Computed values

formula, symmetry, method, mass density [g/cm3], mean nearest-neighbor separation [Å], lattice constant a [Å], "⟨d_NN⟩ (Sn site, 4-fold coordination) [Å]"
SnSiO4, "F-43m, no. 216", DFT (PBEsol), 2.595, 1.670, 8.141, 1.902